DFT (PBE) gives GeSiTaTi in Pmmm, no. 47 ((010) plane strained biaxially by -1%) a theoretical E_gap of 0.00 eV.
DFT (PBE) gives phenacite-type Ge3N4 a theoretical E_gap of 2.13 eV.
DFT (PBEsol) gives AgCu2Ni in P4mm, no. 99 a theoretical E_gap of 0.00 eV.
AM05 predicts that AlCuN2Rb in P-4m2, no. 115 ((001) plane strained biaxially by +1%) has a theoretical E_gap of 0.00 eV.
HSE06@PBE gives Pb2SSe5Sn4 in Cm, no. 8 (ε_[001] = -0.5%, uniaxial) (remark: doubtful: the step to a band edge, which was taken from another method's bands, may not hold here) a theoretical E_gap of 0.27 eV.
rSCAN gives Hg2Mg3Te6Zn in P3m1, no. 156 a theoretical E_gap of 0.88 eV.
DFT (PBE) predicts that C3Si3N8 in P-6 has a theoretical E_gap of 2.37 eV.
HSEsol gives stannite Cu2S4SnZn a theoretical E_gap of 1.09 eV.
PBE0@PBE gives scheelite-type HfO4Si in I41/a, no. 88 a theoretical E_gap of 7.61 eV. Experimentally, HfO4Si (amorphous) has a band gap of 6.0 eV.
optB88-vdW predicts that Co6Ge3HfSi3 in P-6m2, no. 187 has a theoretical E_gap of 0.00 eV.
HSE06@PBE predicts that O4SiSn in Pmmm, no. 47 (under an applied pressure of 20 GPa) has a theoretical E_gap of 4.31 eV.
HSE03 gives HIn2N in R3m, no. 160 (with the lattice vectors of Li2HN) a theoretical E_gap of 0.00 eV.
TPSS gives BNbO4 in Cmmm (on the lattice of BVO4) a theoretical E_gap of 0.00 eV.
DFT (r2SCAN) predicts that 3R-MoS2 has a theoretical E_gap of 0.88 eV.
LAK gives RuNiAl2 in P4/mmm a theoretical E_gap of 0.00 eV.
SCAN predicts that TaN in P63/mmc (on the lattice of MoN) has a theoretical E_gap of 0.00 eV. In the lab, unstrained TaN (ε, hexagonal, P-62m) shows a band gap of 0 eV (a metal, no gap).
DFT (PBEsol) gives HfN6Zr5 in Cm, no. 8 (-2.4% (001) biaxial strain, out-of-plane dimension fixed) a theoretical E_gap of 0.00 eV.
LAK predicts that IrNi2Si6 in Immm, no. 71 (with the lattice vectors of CoNi2Si6) has a theoretical E_gap of 0.00 eV.
HSE06@PBE predicts that BaO6PbSn2 in Pmm2, no. 25 has a theoretical E_gap of 2.73 eV.
HSE06+D3(BJ)+SOC gives Al2Os in I4/mmm, no. 139 ((001) plane strained biaxially by +1.6%) (remark: doubtful: the step to a band edge, which was taken from another method's bands, may not hold here) a theoretical E_gap of 0.98 eV.
DFT (PBEsol) gives NiSe in P42/mmc, no. 131 (ε_[001] = -1.5%, uniaxial) a theoretical E_gap of 0.00 eV.
HSE06@PBE gives Ga3P2N in Cmc21 (+1.6% uniaxial strain along [001]) a theoretical E_gap of 2.34 eV.
r2SCAN+rVV10 predicts that C3Pb4Si in P3m1, no. 156 (under an applied pressure of 2 GPa) has a theoretical E_gap of 0.00 eV.
r2SCAN+D3(BJ) predicts that WMo2VS8 in Imm2 (-3.6% biaxial strain in the (010) plane) has a theoretical E_gap of 0.00 eV.